Calculated properties

Within r2SCAN, migration of the H interstitial in CoSi2 in #225 (rate-limiting transition state for 3D diffusion, H with 2 Co and 2 Si neighbors) is found to have a minimum H-Co distance of 1.61 angstrom, a minimum H-Si distance of 1.64 angstrom, a separation of the hydrogen atom from the closest ideal H-neighboring silicon lattice site of 1.36 angstrom and a H jump distance of 1.35 angstrom.
Within HSE06, the oxygen-vacancy–hydrogen complex near the interface of a-SiO2-capped β-Ga2O3(-201) (distance into β-Ga2O3 from interface 1: 1.0 Å) (remark: one site in one model; one charge is only metastable; the passivant doesn't stay bonded at the defect; its depth differs with its charge; this method missed its lab check) is found to have a (+1/0) defect level above EV of β-Ga2O3 of 5.03 eV and a (+1/-1) defect level above EV of β-Ga2O3 of 4.69 eV.
An In atom (bonded to 6 O; 3.24 Å from the defect) at two interstitial H from a split H2 (charge 0; as one H on metal and a hydroxyl; the metals nearest to either H are In at 1.9 Å, In at 2.1 Å, In at 2.6 Å, In at 2.6 Å and In at 3.1 Å) in In2O3 in the amorphous state was studied in r2SCAN (remark: such values missed their lab check, which had only other elements; a learned potential made the glass; includes a lasting rearrangement of the glass; the sign means little, as η is near 1), where its ¹¹⁵In NMR quadrupolar coupling parameter C_Q equals 147 MHz and its η (EFG) equals 0.92.
Within r2SCAN+rVV10//rev-vdW-DF2, Ta(CH3)3(NH3)Cl2* → Ta(CH3)3(NH2)Cl2* + H* on the N-terminated ε-TaN(10-11) surface (remark: this method puts whole depositions too far uphill; a bond is so stretched that an adsorbate may be little more than its pieces; a pose with a barely broken bond is lower) is found to have a reaction energy for separately adsorbed reactants and products of -0.57 eV.
a single Co adatom on Si-substituted Ta(110) (Si in 1/4 of the top layer) was studied in PBEsol (remark: not checked against measurements; the adatom is metastable, as it's lower once it enters or rearranges the surface; probably depends on the cell's size; the added element's arrangement is assumed), where its hopping barrier along the easiest diffusion direction equals 1.272 eV and its Ea (exchange mechanism, adatom with surface atom) equals 0.501 eV.
Within r2SCAN on r2SCAN+rVV10 geometries, the reaction Si-CH3 + HBr → Si-Br + CH4 of one molecule with one Si-CH3 bond in amorphous SiC:H with a hydrogen content of 42 at.% (simulation cell Si40C44H60) (one representative site: d(Si–C) = 1.89 Å, attacked Si neighbors 4 C, leaving C neighbors 3 H + 1 Si, ∠Si–C–X = 111°, 111°, 112° from this bond) (remark: the same calculation in r2SCAN+rVV10 missed its lab check on reaction energies; the glass is a bond-switching model) is found to have a reaction energy (relative to the gas-phase molecule and pristine glass, by-product in the gas phase, negative if exothermic) of -1.26 eV.
Within rev-vdW-DF2, an ordered monolayer of the phosphonic acid C10H6F17O3P (R-PO(OH)2 → RPO3H* + H*, R = 1H,1H,2H,2H-perfluorodecyl, H* on a surface anion) on unpassivated (110) face of rutile-structured GeO2 (areal density 3.74 nm⁻², 2-molecule supercell) (remark: this kind of calculation missed its lab check; sensitive to the slab's thickness; such tilts were far too large; a proton has passed between the heads, so the equation gives their average form) is found to have an average chain tilt angle with respect to the surface normal of 20 deg.
The (Ti_Mg + H_i) complex in MgO (charge -1, spin 1, about C3v symmetry, nucleus: O with 5 Mg at 2.05 to 2.12 Å and 1 Ti at 2.23 Å, 2.23 Å from the atom with the most spin, mean of 3 alike) was studied in r2SCAN on HSE06 geometries (remark: in a test radical the isotropic part was over 25% off the all-electron value), where its ¹⁷O Fermi contact term equals -1.28 MHz and its ¹⁷O anisotropic HFCC A_aniso (A∥ = A_iso + 2A_aniso) equals -0.89 MHz.